First-principles data

According to DFT (r2SCAN), Ca4CuGa [I422, No. 97] has a σ_abs/V for a small spherical nanoparticle in water at λ = 400–700 nm of 58 μm²/μm³ and a σ_abs/V for a small spherical nanoparticle in water at λ = 700–1350 nm of 5.8 μm²/μm³.
At the DFT (r2SCAN) level, Y3Pd2Sn4 [C2/m, No. 12] shows a 11 component of the elastic stiffness tensor in Voigt notation of 122 GPa, a 12 component of the elastic stiffness tensor in Voigt notation of 56.1 GPa, a 13 component of the elastic stiffness tensor in Voigt notation of 46.6 GPa, a 22 component of the elastic stiffness tensor in Voigt notation of 150 GPa, a 23 component of the elastic stiffness tensor in Voigt notation of 62.7 GPa and a 33 component of the elastic stiffness tensor in Voigt notation of 119 GPa.
According to r²SCAN+rVV10, SrPdSnSb [Cmcm] has a Sr-site V_zz of 2.34 ×10²¹ V/m², a (V_xx − V_yy)/V_zz at the Sr site of 0.01, a Sr quadrupolar coupling constant C_Q (absolute value) of 17.2 MHz, a highest Sr NQR frequency of 2.87 MHz, a Pd-site V_zz of 1.26 ×10²¹ V/m² and a (V_xx − V_yy)/V_zz at the Pd site of 0.46.
At the r²SCAN+rVV10 level, Y5ZrSb6 [C2/m] shows an occupied Sb 5p band center relative to the Fermi level of -2.76 eV.
According to r²SCAN+U, Cs4TlNp3O12 [I4/mmm] has a Cs-site V_zz of 8.79 ×10²¹ V/m², a (V_xx − V_yy)/V_zz at the Cs site of 0.11, a Cs quadrupolar coupling constant C_Q (absolute value) of 0.729 MHz, a highest Cs NQR frequency of 0.156 MHz, a Tl-site V_zz of -1.03 ×10²¹ V/m² and a (V_xx − V_yy)/V_zz at the Tl site of 0.00.
According to r²SCAN+rVV10, LiPb2US5 [Cmc21] has a magnitude of the U spin magnetic moment with spin-orbit coupling of 1.06 μ_B.
At the r²SCAN+rVV10 level, RbCe2Se3 [P6_3/mmc, No. 194] shows an enthalpy of formation of -2.0 eV/atom.
At the DFT (r2SCAN) level, CaNi5Ge3 [P4/mbm] (remark: metallic, and in good metals electrons carry most of the heat) shows a bulk-to-shear modulus ratio of 2.22, a longitudinal acoustic velocity of 5.25 km/s, a v_t of 2.79 km/s, an average sound velocity of 3.11 km/s, a Debye temperature (Θ_D) of 385 K and a κ_min of 1.0 W/(m K).
At the r²SCAN+rVV10 level, Cs2CuH3 [P6_3/mmc, No. 194] shows a H quadrupolar coupling constant C_Q (absolute value) of 0.060 MHz and a highest H NQR frequency of 0.047 MHz.
According to r²SCAN shifted to the HSE06 gap, SrBe3O4 [P-62c, No. 190] has a refractive index for 589 nm light polarised normal to the c axis of 1.70 and an index of refraction along c at a wavelength of 589 nm of 1.72.
According to DFT (r2SCAN), FeNi2Rh5 [I4/mmm, No. 139] has a J_s of 0.80 T and a spin polarisation at the Fermi level of -16 %.
At the DFT (r2SCAN) level, Sc3MgNi8 [R3m, No. 160] shows a volume of 13 Å³/atom.
At the DFT (r2SCAN) level, Ca3La3Pt4 [Amm2, No. 38] shows a density of states at the Fermi energy including spin-orbit interaction of 0.74 per eV per atom and an atomisation energy per atom including spin-orbit effects of 4.80 eV/atom.
According to r²SCAN with spin–orbit coupling, C15H15N3O5S [P-1, No. 2] has a spin splitting of the valence band of 0.00 meV, a valence-band spin-splitting coefficient α of 0.00 eV Å, a spin splitting Δ_CB of 0.00 meV and a linear spin-splitting coefficient of the conduction band of 0.00 eV Å.
At the r²SCAN+rVV10 level, MgHgSe2 [P-4m2, No. 115] shows a m*_DOS (electrons) of 0.12 m0, a conduction band effective density of states N_c at 300 K of 1e+18 per cm³, a spacing of the two lowest CBs of 2.62 eV, a hole effective mass m_h* of 0.85 m0, a hole density-of-states effective mass of 1.6 m0 and an effective valence band density of states (300 K) of 4.8e+19 per cm³.
According to hybrid DFT (HSE06), SrScPuO6 [P-31c] has a calculated electronic band gap of 3.1 eV.